DFT results

Task: estimate the r²SCAN+rVV10 result for Pt_6 on W(110)-(2×1)-O (0.5 ML, threefold hollow sites) (lowest heaped or upright form).
Answer: minimum Pt–Pt distance within the cluster 2.51 angstrom, shortest adsorbate–O(surface) distance 2.14 angstrom, Bader net charge on the supported cluster (positive = electron-deficient) -1.99 e, net spin magnetization of the cluster by Hirshfeld partitioning 0.8 μ_B and E_adh (vs. isolated cluster at its as-adsorbed geometry, positive if bound) 16.83 eV